Relaxed structures from a DFT study of these cases:
- Zn in place of one Mo atom 0.1 Å below the Mo/Si-terminated tetragonal MoSi2(110) surface
- Zn in place of one Mo atom 2.3 Å below the Mo/Si-terminated tetragonal MoSi2(110) surface
- Zn in place of one Mo atom 4.6 Å below the Mo/Si-terminated tetragonal MoSi2(110) surface

They can include metastable forms, forms that only their symmetry keeps from distorting, and reference structures, such as a clean host or a free molecule. Many lattices were held, and may come from another functional. Learned potentials proposed many of the starting structures, and made any amorphous part.

A slab (17 Mo, 36 Si and 1 Zn atoms), relaxed in rev-vdW-DF2 with the first 18 atoms held:
54
Lattice="7.8727 0 0 -3.9298 6.8142 0 0 0 24.9" pbc="T T F"
Si -0.647 1.121 5.5
Mo 1.969 1.136 5.5
Si 4.585 1.15 5.5
Mo -1.965 3.407 5.5
Si 0.651 3.421 5.5
Si 3.292 3.393 5.5
Si -3.283 5.693 5.5
Si -0.642 5.664 5.5
Mo 1.974 5.678 5.5
Mo 0 0 7.773
Si 2.616 0.014 7.773
Si -1.318 2.286 7.773
Si 1.322 2.257 7.773
Mo 3.938 2.271 7.773
Si -2.612 4.529 7.773
Mo 0.004 4.543 7.773
Si 2.62 4.557 7.773
Si 1.327 6.8 7.773
Si -0.646 1.123 10.047
Mo 1.967 1.134 10.044
Si 4.587 1.146 10.038
Mo -1.963 3.408 10.044
Si 0.65 3.419 10.047
Si 3.289 3.397 10.038
Si -3.281 5.693 10.047
Si -0.645 5.664 10.047
Mo 1.974 5.678 10.044
Mo 0.007 0.004 12.329
Si 2.62 0.008 12.316
Si 1.32 2.264 12.316
Mo 3.938 2.271 12.298
Si 6.557 2.279 12.316
Mo -0.004 4.538 12.329
Si 5.256 4.534 12.316
Si 2.618 4.56 12.317
Si 1.328 6.796 12.317
Si 4.594 1.134 14.523
Si 3.282 3.408 14.523
Si -0.64 1.124 14.622
Mo 1.992 1.149 14.582
Si 0.643 3.417 14.622
Mo 5.883 3.393 14.583
Si -3.277 5.697 14.623
Si -0.65 5.659 14.622
Mo 1.973 5.678 14.61
Mo 0.019 0.011 16.765
Zn 3.939 2.272 16.764
Mo -0.016 4.531 16.765
Si 1.261 2.23 16.897
Si -1.254 2.312 16.896
Si -2.558 4.569 16.897
Si 2.598 4.594 16.93
Si -1.369 6.787 16.895
Si 1.347 6.764 16.929

A slab (17 Mo, 36 Si and 1 Zn atoms), relaxed in rev-vdW-DF2 with the first 18 atoms held:
54
Lattice="7.8727 0 0 -3.9298 6.8142 0 0 0 24.9" pbc="T T F"
Si -0.647 1.121 5.5
Mo 1.969 1.136 5.5
Si 4.585 1.15 5.5
Mo -1.965 3.407 5.5
Si 0.651 3.421 5.5
Si 3.292 3.393 5.5
Si -3.283 5.693 5.5
Si -0.642 5.664 5.5
Mo 1.974 5.678 5.5
Mo 0 0 7.773
Si 2.616 0.014 7.773
Si -1.318 2.286 7.773
Si 1.322 2.257 7.773
Mo 3.938 2.271 7.773
Si -2.612 4.529 7.773
Mo 0.004 4.543 7.773
Si 2.62 4.557 7.773
Si 1.327 6.8 7.773
Mo 1.974 1.139 10.042
Si 4.593 1.148 10.04
Mo -1.965 3.407 10.029
Si 0.649 3.413 10.04
Si 3.294 3.401 10.04
Si -0.65 5.667 10.04
Mo 1.969 5.676 10.042
Si -0.647 1.123 10.062
Si -3.282 5.692 10.062
Mo 0 0 12.323
Si 5.251 0.007 12.315
Si -1.328 2.303 12.341
Si 1.308 2.273 12.315
Mo 3.925 2.264 12.289
Si -2.601 4.511 12.341
Si 2.636 4.542 12.315
Mo 0.018 4.551 12.289
Si -1.308 6.808 12.315
Mo 1.951 1.125 14.548
Mo 1.991 5.689 14.548
Si -0.63 1.092 14.644
Si 4.549 1.129 14.603
Si 0.687 3.443 14.604
Si 3.256 3.372 14.603
Si -3.3 5.722 14.644
Si -0.606 5.685 14.603
Zn -1.965 3.407 14.912
Mo 3.966 2.287 16.74
Mo -0.023 4.527 16.74
Mo 0 0 16.806
Si 2.61 0.037 16.899
Si 1.34 2.241 16.899
Si 2.603 4.573 16.899
Si 1.332 6.777 16.899
Si -1.316 2.28 17.254
Si -2.615 4.533 17.255

A slab (17 Mo, 36 Si and 1 Zn atoms), relaxed in rev-vdW-DF2 with the first 18 atoms held:
54
Lattice="7.8727 0 0 -3.9298 6.8142 0 0 0 24.9" pbc="T T F"
Si -0.647 1.121 5.5
Mo 1.969 1.136 5.5
Si 4.585 1.15 5.5
Mo -1.965 3.407 5.5
Si 0.651 3.421 5.5
Si 3.292 3.393 5.5
Si -3.283 5.693 5.5
Si -0.642 5.664 5.5
Mo 1.974 5.678 5.5
Mo 0 0 7.773
Si 2.616 0.014 7.773
Si -1.318 2.286 7.773
Si 1.322 2.257 7.773
Mo 3.938 2.271 7.773
Si -2.612 4.529 7.773
Mo 0.004 4.543 7.773
Si 2.62 4.557 7.773
Si 1.327 6.8 7.773
Mo 1.962 1.132 10.041
Si 7.215 1.131 10.048
Si 4.58 1.159 10.021
Mo -1.958 3.411 10.041
Si 0.663 3.412 10.048
Si 3.297 3.384 10.021
Si -0.645 5.679 10.048
Si 4.592 5.678 10.048
Mo 1.974 5.678 10.055
Si 1.281 2.232 12.331
Si -1.277 2.311 12.331
Si -2.569 4.552 12.331
Mo 0.021 4.552 12.314
Si 2.603 4.588 12.341
Si -1.356 6.805 12.331
Si 1.345 6.769 12.341
Mo 3.927 6.805 12.314
Zn 3.939 2.272 12.506
Si -0.646 1.128 14.642
Mo 1.983 1.143 14.572
Si 0.65 3.415 14.642
Mo 5.895 3.399 14.572
Si -3.277 5.69 14.642
Si -0.649 5.667 14.642
Mo 1.974 5.678 14.58
Si 4.594 1.134 14.777
Si 3.283 3.408 14.777
Mo 0.02 0.011 16.768
Mo -0.015 4.531 16.768
Si 2.601 0.026 16.945
Si 1.326 2.239 16.945
Si -1.321 2.304 16.945
Mo 3.939 2.271 16.853
Si -2.597 4.517 16.944
Si 2.597 4.597 16.953
Si 1.35 6.76 16.953
